Calculated properties

Task: estimate the PBEsol on HSE06 geometries result for the H-H pair (H_i–H_i) in alpha-quartz GeO2 (charge +1, spin 1/2, about C1 symmetry, nucleus: Ge with 4 O at 1.74 to 2.19 Å, with the most spin) (remark: this charge is never the stable one; the isotropic part lacks core polarization).
Answer: ⁷³Ge Fermi contact hyperfine interaction -800 MHz and anisotropic ⁷³Ge hyperfine coupling constant b (A∥ = a + 2b) -11.3 MHz

Q: What does r2SCAN ΔSCF give for B on Al's site next to Si on Al's site in wurtzite AlN (P63mc) (charge -1, atom: N with 1 Si at 1.68 Å and 2 Al at 1.84 to 1.85 Å, 1.7 Å from the defect) (remark: such values missed their lab check)?
A: The N 1s binding energy shift with respect to the pristine bulk is -1.17 eV, the initial-state component of the nitrogen 1s XPS chemical shift, referenced to the defect-free host is -1.18 eV and the final-state contribution to the N 1s core-level shift relative to the perfect crystal is 0.01 eV.

Q: What does r2SCAN+rVV10 give for an antiparallel bilayer of GaSe-type AlTe in AbbA CbbC stacking (sites lettered from the bottom, anions in capitals)?
A: The interlayer distance between facing atomic planes is 3.607 Å, the interlayer shear mode of rigid layers is 12.4 1/cm and the layer-breathing mode (LBM) frequency for rigid layers is 22.1 1/cm.

Q: What does r²SCAN give for the Mn-Mn pair (Mn on Ru's site) in Ru (P63/mmc) (96-site supercell, 4.69 Å apart, on lattice sites 4.69 Å apart, sharing 2 host neighbours, antiparallel moments) (remark: this method missed its lab check on indium's pairs in Cu and Ag; the functionals find different magnetic states; this functional magnetizes the host in some of these cells, perhaps spuriously)?
A: The binding energy of the complex (positive if association is favoured) is 0.037 eV.

Task: estimate the result of a mean-field microkinetic model on optB88-vdW//rev-vdW-DF2 (worse than guessing on published processes) for thermal ALD of CuAl on Al/Cu-terminated η2-CuAl(001) (axes b < c < a) from Cu(P(CH3)3)Cp, then AlH(CH3)2 (doses: 10 Pa for 2 s then 100 Pa for 10 s, with 5 s purges) (remark: this model missed its lab check; the precursor already loosens a ligand as it lands; the model has no sink for the precursor's carbon, so any that stays limits growth; unlimited, CVD-like growth from an endless supply of gas, off the film's composition, with solid C favoured; the amount may depend on the film's assumed reach; the co-reactant alone keeps depositing its own metal).
Answer: net growth per cycle (GPC) of Al at 300 °C 220000 atoms/nm², net growth per cycle (GPC) of Cu at 300 °C 31 atoms/nm², net growth per cycle (GPC) of Al at 400 °C 2.2e+06 atoms/nm² and net growth per cycle (GPC) of Cu at 400 °C 32 atoms/nm²

Task: estimate the r²SCAN result for a regular Si-Si bond with added Cl near the SiO2/Si(001) interface (model 3) (1.6 Å into the Si from interface 1) (remark: one site in one model; the passivant doesn't stay bonded at the defect; the defect moves or rebonds away from this site; its depth differs with its charge; not checked against measurements).
Answer: binding energy Eb referenced to an isolated Cl atom, positive for a bound state, with the defect charge unchanged at 0 1.70 eV, BE relative to gas-phase atomic Cl (EF − EV = 0 in Si, positive = favorable binding) 1.70 eV and binding energy relative to an isolated Cl atom with the Fermi level at Si midgap (positive = bound) 1.70 eV

Q: What does r2SCAN+rVV10 give for the reaction Si-N-H* + WF6 → Si-N-WF5* + HF (next cycle's ligand exchange; following N-H* + SiCl4 → N-SiCl3* + HCl and then N-SiCl3* + NH3 → N-SiCl2(NH2)* + HCl and then N-SiCl2(NH2)* + NH3 → N-SiCl(NH2)2* + HCl and then N-SiCl(NH2)2* + NH3 → N-Si(NH2)3* + HCl; the grafted Si is bonded to one NH of the surface) on β-Si3N4(0001) terminated with 6.0 NH2 and 6.0 NH groups per nm² (1.50 nm² cell)?
A: The highest occupied orbital energy E_HOMO of the reacted slab (vacuum level at zero, any gaseous product desorbed) is -5.15 eV, the lowest unoccupied eigenvalue of the final-state slab (E_vac = 0, any gas-phase product removed) is -3.72 eV and the net change over the step in the simulation cell's out-of-plane dipole (positive outwards, initial surface to final surface, any gas-phase product removed) is -0.68 e Å.

Q: What does r²SCAN give for an interstitial Ti atom in N6Ta5 (P63/mcm, No. 193)?
A: The QTAIM atomic charge q(Ti) is 1.74 e, the local magnetic moment on Ti is 0 μB, the V_rel is 4.5 Å³ and the shortest Ti-N interatomic distance is 2.14 Å.

Task: estimate the r2SCAN+rVV10 result for an F atom (bonded to 3 W of the surface; one of 2 alike) of reacted SF4 (split into S (on W) and 4 × F (on W)) on clean W(110) surface (coverage 0.88 per nm²) (remark: other products may be lower).
Answer: d_min(F_ads–W_surf) 2.11 Å, d_max(F–W) to the surface 2.50 Å and height along the surface normal, measured from the adsorbate-free slab's topmost heavy atom 1.5 Å

Task: estimate the HSE06 on r2SCAN geometries result for an In atom (bonded to 5 O; to 6 O without the defect; 2.50 Å from the defect) at an O vacancy (charge +2; the missing O was bonded to 3 In and 1 Ga; nearest metals In at 2.4 Å, In at 2.5 Å, In at 2.5 Å, Ga at 2.5 Å and Ga at 3.2 Å) in amorphous In-Ga-Zn oxide (In:Ga:Zn = 1:4:1) (remark: such values missed their lab check, which had only other elements; a learned potential made the glass; includes a lasting rearrangement of the glass).
Answer: ¹¹⁵In NMR quadrupolar coupling parameter C_Q 134 MHz

Q: What does GGA-PBEsol give for magnesium cluster (n = 6) on a bare RuO2(110) substrate (unreacted with the surface) (remark: the same calculation in r2SCAN+rVV10 missed its lab check; a larger cell may hold a lower, longer shape; rests on an intact structure that is metastable against reacting with the surface; the slab's magnetism may be an artefact)?
A: The energy of the non-flat (heaped or upright) geometry referenced to the flat-lying geometry is 1.94 eV.

Task: estimate the r2SCAN+rVV10 on rev-vdW-DF2 geometries result for an ordered monolayer of the thiol C6H6S (R-SH → RS* + H*, R = phenyl, H* on a surface anion) on bare tetragonal SrTiO3(001), SrO-ended (3.3 molecules per nm², 1 per cell) (remark: not checked against measurements).
Answer: reaction energy per molecule relative to the uncoated surface and gas-phase molecules (negative = favorable) -1.90 eV

Q: What does r2SCAN+rVV10 give for HfS2 (P-3m1, No. 164) (1T polytype, in shear on (0001) along [2-1-10], other stresses relaxed) (remark: this method missed its lab check; the indices depend on the axes' setting, which may be turned 180° about c from the usual one)?
A: The theoretical strength in shear τth (first local maximum of the Cauchy stress) is 0.52 GPa and the theoretical strength as a fraction of the shear modulus (τth/μ) is 0.050.

Task: estimate the r2SCAN+rVV10//rev-vdW-DF2 result for SiH3/NbSi2(10-12) (Si termination, CH3 precoverage 7.8 nm⁻²) (1.53 nm² cell) (remark: the same calculation in rev-vdW-DF2 missed its lab check on clean surfaces; the surface itself rearranges; the layer rearranges into a higher form than its reference, and a lower one may exist; may include a further rebuilding of the surface).
Answer: formation energy relative to SiH4(g) and H2(g) -0.38 eV and adsorption energy penalty vs. the clean surface (positive = weaker binding) 0.60 eV

Q: What does HSE give for interstitial O atom in the vicinity of the a-Al2O3/a-In3GaZn2O8 interface (2.4 Å into the amorphous In3GaZn2O8 from interface 1, bonded to 2 Ga + 1 O at charge +2, bonded to 2 Ga + 1 Zn at charge -2) (remark: one site in one model; the defect moves or rebonds away from this site; this method missed its lab check)?
A: The Fermi contact coupling of 17O at the atom carrying the most spin, charge state +1 is -52.1 MHz.

Task: estimate the optB88-vdW//rev-vdW-DF2 result for the reaction RhCl(CO)2* → Rh(CO)2* + Cl* on Si-terminated MnP-type RhSi(011) (axes b < a < c) precovered with 7.6 CH3 per nm² (1.58 nm² cell) (remark: the same calculation in rev-vdW-DF2 missed its lab check on clean surfaces' barriers; the barrier may be too high, as the path starts above the reactants' lowest state; the layer rearranges into a higher form than its reference, and a lower one may exist; the search may have missed a lower arrangement of the layer).
Answer: transition-state energy relative to the gas-phase reactant -1.29 eV and coverage-induced shift of the transition-state energy from its clean-surface value, both relative to the gas phase 2.07 eV

Q: What does binary-encounter-Bethe (BEB) theory on Hartree-Fock orbitals with an ωB97M-V threshold give for gaseous Ru(PhEt)(cod) (name: (1,5-cyclooctadiene)(ethylbenzene)ruthenium) (remark: not checked against measurements)?
A: The total electron-impact ionization cross section at 8 eV is 0.528 Å², the total electron-impact ionization cross section at 10 eV is 1.85 Å² and the total electron-impact ionization cross section at 12 eV is 3.96 Å².

Task: estimate the GGA-PBEsol result for the band of the Ge-N stretch of N bonded to two C and Ge (one mode per cell) at the reacting site after the step SiMe3(NMe2) → SiMe3* + NMe2* on Ge(100)-p(2×2) (clean, buckled dimers) (1.3 nm² cell) (remark: the product may have lower forms).
Answer: average length of the bonds undergoing the stretching vibration 1.872 Å

Q: What does r2SCAN ΔSCF on r2SCAN+rVV10 geometries give for an F atom (bonded to C; F-C 1.42 Å; one of 3 alike) of intact adsorbed hexafluorobutadiene on distorted, bare (100) slab of cubic TaN (coverage 0.65 per nm²) (remark: its lab check passed, but had no case like this; the thin slab distorts; the surface is metastable, as it has a lower form; the slab is probably too thin, so it may be 0.4 eV off; at best metastable, as a reacted form is lower)?
A: The EB(F 1s) (EF = 0, calibrated to one experimental line) is 686.41 eV.

Q: What does BEEF-vdW on rev-vdW-DF2 geometries give for an ordered monolayer of the carboxylic acid C12H24O3 (R-COOH → RCOO* + H*, R = 11-hydroxyundecyl, H* on a surface anion) on uncoated GaN(10-10) substrate (2.43 molecules per nm², 2 per cell) (remark: not checked against measurements)?
A: The reaction energy per molecule relative to the uncoated surface and gas-phase molecules (negative = favorable) is -3.84 eV.

Task: estimate the r²SCAN result for a Zr-on-Y substitution in cubic O3Y2 (on the Y site with 6 O neighbours at a mean 2.28 Å, net spin 0 μB at charge +1 and 1 μB at charge 0, in a metastable form at charge +1) (remark: the host also self-traps holes; such energies were too low in their lab check).
Answer: vertical emission energy for radiative capture of a hole by the defect in charge state 0 3.06 eV

Task: estimate the PBE0-D4//rev-vdW-DF2 result for solid Dy(hfac)3(C4H6N2)2 (C4H6N2 has SMILES Cn1ccnc1) (molecular crystal, space group C2/c, 2 formula units per primitive cell, an ordered model of a disordered crystal) (remark: the same calculation in rev-vdW-DF2 missed its lab check on differences between like compounds; the volume may be wrong, to judge by measurements).
Answer: E_sub (no ZPE or thermal corrections) 147.3 kJ/mol, heat of sublimation at 298 K 140.4 kJ/mol and D4 vdW part of the vibrationless sublimation energy 150.6 kJ/mol

Q: What does harmonic transition-state theory on r2SCAN+rVV10//rev-vdW-DF2 give for the reaction Hf(CH3OH)(MeCp)2N* → Hf(MeCp)2N* + CH3OH* on Hf/N-terminated HfN(100) (remark: the same calculation in rev-vdW-DF2 missed its lab check on barriers)?
A: The log10 of the forward rate constant in s⁻¹ at 200 °C is 11.6, the log10 of the forward rate constant in s⁻¹ at 300 °C is 11.7 and the log10 of the forward rate constant in s⁻¹ at 400 °C is 11.8.

Q: What does GGA-PBEsol give for a cluster of 6 Zn atoms on the 2×1-reconstructed Si(100) surface with one H adsorbed on each dimer atom (lowest form found, unreacted with the surface) (remark: the same calculation in r2SCAN+rVV10 missed its lab check; a larger cell may hold a lower, longer shape; rests on an intact structure that is metastable against reacting with the surface)?
A: The energy gain per atom on clustering of isolated adatoms (positive if clustering is favorable) is 0.24 eV, the reaction energy for cluster(N) → cluster(N−1) + isolated adatom, all adsorbed is 0.23 eV, the energy per metal atom referenced to the bulk phase of the metal is 0.98 eV, the E_bind per atom, free-atom reference (positive = stable) is 0.61 eV, the E_frag (4 + 2 atoms, fragments adsorbed) is 0.32 eV and the E_frag (3 + 3 atoms, fragments adsorbed) is 0.26 eV.